Simulation summary

compound  symmetry  case  theory  remark  result
CH₃OH(ads) on CoAl(110) with Al/Co termination  -  -  detailed balance with unit sticking on optB88-vdW//rev-vdW-DF2  the same calculation in rev-vdW-DF2 missed its lab check on binding energies  log10 of the desorption rate constant in s⁻¹ at 200 °C 9.4; log10 of the desorption rate constant in s⁻¹ at 300 °C 10.5; log10 of the desorption rate constant in s⁻¹ at 400 °C 11.1
body-centered cubic V  -  -  PBEsol  not checked against measurements  A_FS (sum of spin-up and spin-down) 90.6 Å⁻²; v_F (Fermi-surface average) 4.88 ×10⁵ m/s; electronic density of states at the Fermi energy, N(E_F) 1.71 states/(eV atom)
baddeleyite (ZrO₂)  -  interstitial O (Oᵢ), charge -1, spin 1/2, about C1 symmetry, nucleus: Zr with 7 O at 2.06 to 2.29 Å, 3.19 Å from the atom with the most spin  DD-PBE0 on HSE06 geometries  this charge is never the stable one; the isotropic part lacks core polarization  ⁹¹Zr anisotropic hyperfine coupling constant b (A∥ = a + 2b) 0.22 MHz
gaseous Sc(MeCp)2⁺  -  singlet, cation of: bis(methylcyclopentadienyl)scandium  ωB97X-D3(BJ)  -  smallest scandium–carbon internuclear separation (central atom to ligand) 2.375 Å; max. central atom-ligand distance d(Sc-C) 2.417 Å; MeCp-Sc-MeCp angle 145 degrees
tetragonal CaNi₂Si₂  I4/mmm  (101) surface orientation, [010] transport direction, no grain boundaries, purely diffuse surface scattering  r2SCAN + a Boltzmann size-effect model  not checked against measurements; its bulk resistivity comes from a calculation that missed its lab check  295 K resistivity of a 5 nm-thick film 23.0 μΩ-cm; 295 K resistivity of a 10 nm-thick film 18.3 μΩ-cm; 295 K resistivity of a 20 nm-thick film 15.8 μΩ-cm
near-interface N dangling bond back-bonded to three Ga for Si₃N₄ on polar GaN faces  -  0.8 Å into the GaN from interface 2, the N face, (000-1), of GaN against Si3N4, total charge 0, reaction: N-H + H′2 → N-H′ + HH′  r2SCAN+rVV10  one path at one site in one model; an end point may not be fully relaxed; the path dips below its start; not checked against measurements  energy of the initial state with respect to a lone neutral passivated site and a free H₂ molecule 0.26 eV
reaction Ni(iPr-amd)2* → Ni(CH3CH(CH3)NC(CH2)NCH(CH3)CH3)(iPr-amd)* + H* on Ni/Si-terminated NiSi(111) precovered with 2.6 H per nm²  -  1.54 nm² cell, iPr-amd: N,N'-diisopropylacetamidinate  harmonic transition-state theory on rev-vdW-DF2  this method missed its lab check on clean surfaces' barriers; the surface itself rearranges; the layer rearranges into a higher form than its reference, and a lower one may exist; may be too fast, as any rise to the separated fragments isn't counted  log10 of the forward rate coefficient in s⁻¹ at 200 °C 2.7; log10 of the forward rate coefficient in s⁻¹ at 300 °C 4.4; log10 of the forward rate coefficient in s⁻¹ at 400 °C 5.6
amorphous SiO2 with 4.1 OH per nm²  -  reaction O-[C3H9Si]* + MoCp2H2 → O-MoH(C5H5)2* + [C3H9Si]H (MoCp2H2 = bis(cyclopentadienyl)dihydridomolybdenum) at a full inhibitor layer of (dimethylamino)trimethylsilane (bound by SiMe3(NMe2) + H* → SiC3H9* + C2H7N; 2.8 per nm²), less one molecule per cell,, 1.45 nm² cell, gas at 10 Pa  transition-state theory on HSE06-D3(BJ)//r2SCAN+rVV10  not checked against measurements; from a constrained structure, not a true saddle; one patch of a glass that a learned potential made; the slab has a lower form; with estimated vibrations  base-10 logarithm of the per-site net rate in s⁻¹ at 150 °C, assuming no competing reactions -32.3; base-10 logarithm of the per-site net rate in s⁻¹ at 250 °C, assuming no competing reactions -26.2; base-10 logarithm of the per-site net rate in s⁻¹ at 350 °C, assuming no competing reactions -22.1
hexagonal NbSi₂  P6₂22  freestanding 0.66-nm-thick (0001)-oriented thin film, number of atomic layers: 3, T: 300 K, transport axis: [10-10]  r²SCAN  not checked against measurements  ballistic conductance per unit width at E − E_F = -0.2 eV 4.99 G₀/nm; ballistic conductance per unit width at E − E_F = -0.1 eV 4.12 G₀/nm; ballistic conductance per unit width at E − E_F = +0.1 eV 4.76 G₀/nm; ballistic conductance per unit width at E − E_F = +0.2 eV 4.53 G₀/nm
hafnon (HfSiO₄)  -  Si vacancy (VSi), M_tot = 1 μ_B at q = -1, M_tot = 2 μ_B at q = -2, metastable state at q = -1  DD-r2SCAN  may be a broken-symmetry spin state; one charge is never the lowest (negative U); the spin is unsure; such values missed their lab check  Franck–Condon shift d_FC in charge state -1, from the geometry of charge state -2 1.60 eV; Huang-Rhys parameter for charge state -1, from the relaxed geometry of charge state -2 52; effective vibrational energy ħΩ of the charge -1 state along the -1/-2 configuration coordinate 26 meV; Franck–Condon shift d_FC in charge state -2, from the geometry of charge state -1 1.59 eV; Huang-Rhys parameter for charge state -2, from the relaxed geometry of charge state -1 50; effective vibrational energy ħΩ of the charge -2 state along the -1/-2 configuration coordinate 27 meV
clean C54-TiSi₂(001) surface  -  reaction Ru(tmm)(CO)3 → Ru(CO)3* + tmm* (Ru(tmm)(CO)3 = tricarbonyl(trimethylenemethane)ruthenium) at a full inhibitor layer of bis(dimethylamino)dimethylsilane (bound by SiMe2(NMe2)2 → SiC4H12N* + C2H6N*; 1.3 per nm²), less one molecule per cell,, supercell area 1.57 nm², p_gas = 10 Pa  transition-state theory on r2SCAN+rVV10  not checked against measurements; an upper limit; other bonds change too; the slab has a lower form; with estimated vibrations  base-10 logarithm of the per-site net rate in s⁻¹ at 150 °C, assuming no competing reactions 4.2; base-10 logarithm of the per-site net rate in s⁻¹ at 250 °C, assuming no competing reactions 4.2; base-10 logarithm of the per-site net rate in s⁻¹ at 350 °C, assuming no competing reactions 4.1
a-InGaZnO₄ obtained at a quenching rate of 3 K ps⁻¹  -  In atom (bonded to 5 O; 3.74 Å from the defect) at an O vacancy (charge +2; the missing O was bonded to 1 In, 1 Ga and 2 Zn; nearest metals Ga at 1.9 Å, In at 2.1 Å, Zn at 2.5 Å, Zn at 2.5 Å and In at 3.7 Å)  r²SCAN  such values missed their lab check, which had only other elements; a learned potential made the glass  nuclear quadrupole interaction constant C_Q(¹¹⁵In) -121 MHz; quadrupolar asymmetry 0.32